Simulation summary

Within PBEsol+DMFT, the tetragonal Co₄CuGa₅ (110) surface (space group P4/mmm, tetragonal) (thickness t = 6.0 Å) is found to have a largest lasting magnetic moment of any d shell in the paramagnetic regime of 0.497 μB, a max. instantaneous d moment of 1.494 μB and a ratio of the quasiparticle effective mass to the band mass of 1.742.
Within r²SCAN, tetragonal tantalum disilicide (space group I4/mmm, tetragonal) is found to have a near-Fermi-level density of states (DOS, window half-width ≈ 0.4 eV) of 0.261 states/eV per atom.
Within r²SCAN, Cd2HgSeTe2 (space group P3m1) is found to have a lattice parameter a of 4.549 angstrom and a unit cell dimension c of 22.23 angstrom.
Within r²SCAN, the neutral C interstitial in tetragonal BiMg₂O₄ (space group I4₁/amd, tetragonal) (cell size N_atoms = 28) is found to have a displacement d_max of the most displaced host atom of 1.726 angstrom.